{"compound": "monoclinic Mn2MoAs2", "space_group": "Cm", "method": "r²SCAN+rVV10", "mean atomic volume [Å^3/atom]": 16.2}
{"compound": "orthorhombic Zn2Sb2S5", "space_group": "Cmc2_1", "method": "r²SCAN+rVV10", "mean atomic volume [Å^3/atom]": 23.0}
{"compound": "Ge2N", "space_group": "P21/c", "method": "DFT-r2SCAN", "calculated density [g cm⁻³]": 4.45, "energy relative to competing phases [meV atom⁻¹]": 238, "cohesive energy Ec [eV per atom]": 4.04}
{"compound": "tetragonal XeBr2 (xenon dibromide)", "space_group": "P4/m", "method": "r²SCAN+rVV10", "E_f [eV per atom]": -0.05}
{"compound": "cubic NiCo3Fe4", "space_group": "Im-3m", "system": "double counting: fixed, bands: r2scan, kelvin: 600", "method": "r²SCAN+DMFT at 600 K with a fixed double counting", "share of the density of states projected onto magnetic ions at the poorer gap edge in dynamical mean-field theory (0 if there is no gap or a wide band sets it) [%]": 0.00}
{"compound": "orthorhombic HgSrSb2O7", "space_group": "Imma", "method": "DFT-HSE06", "calculated energy gap [eV]": 2.60}
{"compound": "trigonal AlGaMn6Nb2Hf2", "space_group": "P3m1", "method": "DFT-r2SCAN", "magnetic moment [μ_B/atom]": 0.01}
{"compound": "tetragonal ZnPd11Ni4Se2", "space_group": "P4/mmm", "method": "DFT-r2SCAN", "mean atomic volume [Å^3/atom]": 14.7}